Calculated properties

compound & space group & system & functional & remark & defect formation energy [eV] \\
\hline
WC-type NbN & - & neutral nitrogen monovacancy, Nb-rich case, periodic cell with 36 atoms & PBE & - & 1.94 \\
beta-Nb2N & - & neutral nitrogen monovacancy (site 2 of 2), N-rich case, periodic cell with 27 atoms & MACE-MPA-0 (machine-learned potential) & - & 3.29 \\
rhombohedral ordered Ga0.5Al0.5N & R-3m, no. 166 & neutral nitrogen interstitial, relative to the pure elements, supercell of 32 atoms & PBE & doubtful: it includes the strain energy of another functional's geometry & 4.52 \\
trigonal GaAl2As3 & P3m1, no. 156 & neutral aluminum interstitial, relative to the pure elements, supercell of 36 atoms & r2SCAN+D3(BJ) & doubtful: it includes the strain energy of another functional's geometry & 3.25 \\
Ga5AlSb6 & P2 & neutral Ga vacancy (site 2 of 3), 24-atom cell, from the pure elements & PBE & doubtful: it includes the strain energy of another functional's geometry & 1.72 \\
trigonal CdZn2Te3 & P3m1, no. 156 & neutral fluorine interstitial, relative to the pure elements, supercell of 24 atoms & vdW-DF-C09 & doubtful: it includes the strain energy of another functional's geometry & -2.51 \\
γ-Ge3N4 & - & neutral germanium monovacancy (4-fold site), N-rich case, periodic cell with 28 atoms & PET-OMat-S (machine-learned potential) & - & 7.64 \\
rhombohedral TiSn3S8 & R-3m, no. 166 & neutral tin monovacancy, relative to the pure elements, supercell of 24 atoms & PET-OMat-S (machine-learned potential) & - & 1.88 \\